DFT results

| crystal | system | functional | remark | Gibbs energy rise at 25 °C (between the two points that set ωB97M-V's barrier) [kJ/mol] |
|---|---|---|---|---|
| aqueous cleavage of the Si-O bond of Si(OH)F2-OH by F⁻ with NH4⁺ | microsolvated by 3 additional H2O, c(preassociated etchant) = 1 mol/L, associative path | B3LYP-D4/C-PCM | this method missed its lab check | 51.6 |
| aqueous cleavage of the Si-H bond of SiH2(CH3)-H (a cluster model of hydrogen-rich SiC or SiCO) by water | microsolvated by 3 additional waters, in pure water, direct adduct-free channel | B3LYP-D4/C-PCM | this method missed its lab check | 150.9 |
| the aqueous cleavage of the Ti-O bond of Ti(OH)2F-OTi(OH)3 (a cluster model of TiO2) by water | 3 further explicit waters, in pure water, hydrolysis | B3LYP-D4/C-PCM | this method missed its lab check; the metal has fewer neighbors than in many solids, so may react far more easily than its film; the metal may hold too few waters; ωB97M-V's barriers on metals are below measured ones; forms with a further bridge, which can be much lower, were left out | 31.1 |
| the aqueous cleavage of the Si-O bond of Si(OH)F2-OSiH3 (a cluster model of SiO2) by OH⁻ | 1 further explicit water, etchant at 1 mol/L, associative path | B3LYP-D4/C-PCM | this method missed its lab check; with so few waters the barrier may be far off | 57.7 |
| the aqueous cleavage of the Si-H bond of Si(OSiH3)(SiH3)2-H (a cluster model of silicon's native oxide) by HF2⁻ with NH4⁺ | 3 further explicit waters, etchant at 1 mol/L, its parts already together, associative path | B3LYP-D4/C-PCM | this method missed its lab check | 82.4 |
| the aqueous cleavage of the Si-Br bond of Si(SiH3)3-Br (a cluster model of silicon after a halogen's etch) by acid hydrolysis with H3O⁺ | 6 further explicit waters, etchant at 1 mol/L, associative path | B3LYP-D4/C-PCM | this method missed its lab check; probably too high, as the hydronium must stay beside the bond | 44.3 |
| the aqueous cleavage of the Hf-N bond of HfF3-NHHf(OH)3 (a cluster model of the oxidised surface of a nitride of Hf) by HF2⁻ | 3 further explicit waters, etchant at 1 mol/L, a path on which the metal first binds the new group | B3LYP-D4/C-PCM | this method missed its lab check; the metal has fewer neighbors than in many solids, so may react far more easily than its film; the metal may hold too few waters; ωB97M-V's barriers on metals are below measured ones; forms with a further bridge, which can be much lower, were left out | 68.3 |
| solution-phase Si-Si bond oxidation of Si(SiH$_{3}$)F$_{2}$-SiH$_{3}$ (Si cluster model, oxidizer: H$_{2}$O$_{2}$, solvent: water) | +1 explicit H2O, [etchant] = 1 M, multi-step oxidation mechanism | B3LYP-D4/C-PCM | this method missed its lab check | 106.4 |
| HF-driven aqueous cleavage of the Si-N bond in the Si-rich SiN_x model cluster Si(SiH$_{3}$)$_{2}$(NH$_{2}$)-NHSiH$_{3}$ | associative pathway, 3 additional explicit waters, etchant concentration 1 mol/L | B3LYP-D4/C-PCM | this method missed its lab check; probably overstates the barrier, as another protonated group would leave first; a lower path may exist; ωB97M-V's Si-N barriers are far below those from measured etch rates | 64.1 |
| Si–Si bond rupture in aqueous medium with OH⁻ as the etching species (silicon represented by the cluster Si(SiH$_{3}$)(OH)$_{2}$–SiH$_{3}$) | 1 extra explicit H2O, 1 M etchant, associative mechanism | B3LYP-D4/C-PCM | this method missed its lab check; with so few waters the barrier may be far off | 49.9 |
| the aqueous cleavage of the Si-N bond of SiF3-NH2 (a cluster model of silicon nitride) by F⁻ | 3 further explicit waters, etchant at 1 mol/L, associative path | B3LYP-D4/C-PCM | this method missed its lab check; ωB97M-V's Si-N barriers are far below those from measured etch rates | 42.5 |
| aqueous reaction in which the ClO⁻ anion oxidizes the germanium–silicon bond of the SiGe model cluster Ge(SiH$_{3}$)$_{2}$(OH)-SiH$_{3}$ | 3 additional explicit water molecules, 1 M etchant, stepwise oxidation | B3LYP-D4/C-PCM | this method missed its lab check; only the oxidant's O transfer was searched, and its Cl transfer may be much faster; ωB97M-V's barriers for Ge and SiGe are far above those from measured etch rates | 36.8 |
| cleavage of the Hf–O bond by aqueous F⁻ in the Hf(OH)$_{3}$-OHf(OH)$_{3}$ cluster model of HfO$_{2}$ | 3 extra explicit H2O, [etchant] = 1 M, incoming ligand coordinates to the metal first | B3LYP-D4/C-PCM | this method missed its lab check; the metal has fewer neighbors than in many solids, so may react far more easily than its film; the metal may hold too few waters; ωB97M-V's barriers on metals are below measured ones; forms with a further bridge, which can be much lower, were left out | 49.8 |
| aqueous cleavage of the Si-Si bond of SiF-Si at a corner of a ten-atom cage cut from silicon and capped with H, as on a (111) face (a cluster model of silicon) by F⁻ with NH4⁺ | microsolvated by 3 additional H2O, c(preassociated etchant) = 1 mol/L, associative path | B3LYP-D4/C-PCM | this method missed its lab check; B3LYP-D4 and ωB97M-V disagree, so the saddle may be misplaced | 111.2 |
| bond-breaking attack by aqueous HF$_{2}$⁻, with NH$_{4}$⁺ present, on the Si–O bond of the low-k SiOCH model cluster Si(CH$_{3}$)(OH)$_{2}$–OSi(OH)$_{3}$ | microsolvated by 3 additional H2O, c(preassociated etchant) = 1 mol/L, associative path | B3LYP-D4/C-PCM | this method missed its lab check | 48.9 |
| aqueous-phase Si–Si bond scission in the SiH$_{2}$F-SiH$_{3}$ cluster model of Si through acid hydrolysis by H$_{3}$O⁺ | associative pathway, 3 additional explicit waters, etchant concentration 1 mol/L | B3LYP-D4/C-PCM | this method missed its lab check; probably too high, as the hydronium must stay beside the bond | 167.9 |